compound; symmetry; case; functional; vacuum work function [eV]
Sr3Au4Al2; C2/m; (010) slab, film thickness 6.9 Å; r2SCAN; 3.0
Pd2AsTe; P-6m2; (11-20) slab, film thickness 6.0 Å; r²SCAN+SOC; 4.9
CaPdBi; -; film, in (110) orientation,, thickness ~7 Å, La replacing the outermost Ca atoms; WC; 3.6
Co3Ga2Ge2; Immm; (100) surface, 5.8 Å film; HSE06; 4.8
Ca6AuSb2; -; film, in (10-10) orientation,, ~14 Å thick, indexed on the ordered crystal's axes, outermost Ca replaced by Ba; v2-sregTM; 2.0
Pt4Ag; I4/m; (101) slab, film thickness 9.9 Å; r2SCAN; 5.1
η-AuSn4; Ccce; (100) slab, film thickness 13.1 Å; MVS; 4.4
Ag7Zn2Ga2; Imm2; (010) slab, film thickness 11.7 Å; vdW-DF2; 4.6
Ta5Mo; Cmmm; (010) slab, film thickness 20.8 Å; LDA; 5.0
WCu4Al3; P4/mmm; (110) slab, film thickness 3.9 Å; HSE06; 4.3
PdIn2; -; film, in (111) orientation,, thickness ~7 Å, Zn replacing the outermost In atoms; PBEsol; 4.3
Pt3Cu; R-3m; (11-20) surface, 5.4 Å film; HSE06; 5.4
BaMg3Ga2; C2/m; (100) surface, 7.7 Å film; MS1; 3.1
Ca3Pt4Si2; C2/m; (010) slab, film thickness 4.2 Å; HSE06; 3.3
BaBi3; Pm-3m; (311) slab, film thickness 9.1 Å; HSE12s; 3.3
TiPdNiAu; I-4m2; (100) surface, 11.5 Å film; optB86b-vdW; 4.7